Q: What does r²SCAN+rVV10 give for the band of the Si-O stretch of OH bonded to Si and Zr (one mode per cell) at the reacting site before the step Zr-O-H* + HfCl4 → Zr-O-HfCl3* + HCl (earlier: ZrCl4 binds at O-H and loses Cl as HCl, then H2O replaces the grafted group's Cl with OH, releasing HCl (three times)) on OH-terminated α-cristobalite SiO2(101) with 4.9 single Si-OH groups per nm² (lateral cell size 1.6 nm²) (remark: such values missed their lab check in r2SCAN+rVV10)?
A: The harmonic normal-mode frequency is 859 cm⁻¹ and the ω_harm (D in place of H) is 861 cm⁻¹.